At the PET-MAD-S 1.6 (machine-learned potential) level, Sb replacing Sn (site 1 of 2) in Sn2Ag3Li3 [Pmm2] (sublattice concentration 1/8) shows an energy of substitution of -0.4 eV.